Calculated properties

ωB97M(2)//PBE0-D3(BJ) run on gas-phase reaction vtms → Si(CH3)2(CHCH2) + CH3, vtms: vinyltrimethylsilane, SiC5H12 finished: heat of reaction, ΔH, at 298 K = 386.4 kJ mol⁻¹
RPBE//rev-vdW-DF2 run on CH₃CH₂CH₂* on Si-terminated t-MoSi₂(112) (remark: the same calculation in rev-vdW-DF2 missed its lab check) finished: formation energy relative to CH₄(g) and H₂(g) = 1.66 eV
one-shot HSE06 on r2SCAN+rVV10 orbitals and geometries run on free-standing (0001) film of 4 cation layers cut from hexagonal (P-3m1) La2O3, 7 H₂O adsorbed per side per 53 Å², (2×2) surface unit cell, indices of the 3.9 × 3.9 × 6.1 Å bulk cell (remark: not checked against measurements; the film left that phase as it relaxed, and what it became depends on the search; the phase may yet survive in DFT; some molecules are loosely bound and turn easily; sensitive to the arrangement of H; the k-mesh can miss a band edge) finished: energy from the valence band maximum to the vacuum level (average of both surfaces) = 6.04 eV, EA (average of both surfaces) = 0.72 eV, calculated band-gap energy (counting any surface states) = 5.3 eV
r2SCAN+rVV10 run on Pca2_1 Hf₀.₅Zr₀.₅O₂ (001) slab in vacuum (6 cation layers), polar along c, Hf and Zr ordered in alternate layers, positive face carrying 1 extra OH⁻ and negative face 1 extra H⁺ per 26 Å² (remark: the same calculation in HSE06 missed its lab check; sensitive to the arrangement of H; the k-mesh can miss a band edge) finished: ionisation potential from the bulk valence band maximum at the positively polarised face = 6.84 eV, bulk-based ionization potential (IP) of the negative polar face = 6.71 eV
HSE06 (relaxed in HSE06) run on O interstitial in an amorphous In-Ga mixed oxide (In:Ga = 1:2 by moles of metal), Fermi level at the CBM, chemical potential set by ½O₂, site forming a peroxide-type O–O dimer in the 0 charge state, with Ga neighbors at 1.90 and 2.05 Å from one atom and 1.97 and 2.01 Å from the other (remark: a learned potential made the glass; not checked against measurements, and a related check on crystals missed; one site in one model) finished: formation energy in charge state -1 = 0.38 eV, formation energy in charge state -2 = -1.49 eV
hybrid DFT (HSE06) run on Y substituting for Al at the (10-14) twin boundary in corundum Al2O3, charge state 0, one solute atom per 0.67 nm² (remark: not checked against measurements; the fracture surfaces are metastable) finished: Rice-Wang ΔW_sep per solute, most favorable free-surface site on either side of the fracture (< 0 embrittling) = -1.05 eV
scalar-relativistic CCSD(T) run on free pair of neutral zinc and tungsten atoms, lowest potential curve found, separated-atom asymptote set to zero (remark: not checked against measurements; lacks spin-orbit coupling, which matters here) finished: interatomic potential at 1 Å = 160.4 eV, interatomic potential at 1.1 Å = 101.0 eV, interatomic potential at 1.2 Å = 64.49 eV, interatomic potential at 1.3 Å = 41.93 eV, interatomic potential at 1.4 Å = 27.74 eV, interatomic potential at 1.5 Å = 18.53 eV
PBE0-D3(BJ)//ωB97X-D3(BJ) run on oxidative addition IrCl(CO)₂(g) + HCl(g) → IrHCl₂(CO)₂(g) (remark: the same calculation in ωB97M-V missed its lab check on activation energies) finished: enthalpic barrier at 298 K from infinitely separated reactants along the singlet reaction path = -32.8 kJ mol⁻¹
r2SCAN+rVV10 run on hydroxylated m-ZrO₂(-111) slab carrying 4.5 bridging OH per nm², reaction EtOH → OEt* + H* (by O-H scission; EtOH = ethanol), 1.33 nm² periodic slab model (remark: this method missed its lab check on barriers; a lower path may exist) finished: energy of the transition state with respect to the separated reactants = -0.85 eV
r2SCAN+rVV10 run on single Al atom on Se-deficient freestanding monolayer 1H-WSe₂, one Se atom removed from the top surface (remark: not checked against measurements; assumes that the spin changes freely) finished: permeation barrier through the sheet from the upper side, relative to the adsorption site where the atom lands = 3.26 eV, through-layer migration barrier for an atom landing on the lower face, relative to its landing site = 2.08 eV
HISS run on alpha-quartz SiO₂ (P3₂21), C replacing Si, total magnetic moment 1 μB for q = +1 and 0 μB for q = 0 (remark: other motions may carry the capture; one vibration describes it poorly; the carrier changes its orbital on the way; from an extrapolated curve; such barriers missed their lab check, and real ones can be far lower) finished: non-radiative electron-capture barrier by Marcus theory, starting from charge state +1 = 1.81 eV
r2SCAN+rVV10 run on Pb on W's site in free-standing monolayer 2H-WS2 (remark: the same atoms are lower as another defect; such values missed their lab check) finished: charge-state transition level (0/+1) referenced to the VBM = 0.16 eV, charge-state transition level (0/+1) under the CBM = 1.81 eV, (+1/0) transition level referenced to vacuum = -5.79 eV, charge-state transition level (−1/0) referenced to the VBM = 1.07 eV, charge-state transition level (−1/0) under the CBM = 0.90 eV, (0/-1) transition level referenced to vacuum = -4.88 eV
r2SCAN+rVV10 run on zinc blende ZnO with uncompensated vacancies on 4.17% of the O sites, Zn₄₈O₄₆ supercell, zero stress (remark: not checked against measurements) finished: energy referenced to the wurtzite polymorph = 17.9 meV per formula unit
a collision-limit estimate on r2SCAN-D4//PBE0-D3(BJ) run on gas-phase reaction GeMe2F2 → GeMeF2 + Me (remark: not checked against measurements) finished: upper-bound log10 k(p→∞) at 200 °C, with k in s⁻¹ = -16.2, upper-bound log10 k(p→∞) at 300 °C, with k in s⁻¹ = -10.1, upper-bound log10 k(p→∞) at 400 °C, with k in s⁻¹ = -5.8
ωB97M-V//ωB97X-D3(BJ) run on splitting of a free C₆F₁₄ molecule into neutral CF₃CF₂CF₂CF₂CF₂CF₂ and F fragments, parent molecule: perfluorohexane (remark: not checked against measurements) finished: dissociation energy at 0 K = 5.31 eV
scalar-relativistic r2SCAN run on an isolated pair of neutral Br and Sn atoms, lowest electronic state found finished: HOMO energy at 2.2 Å = -3.86 eV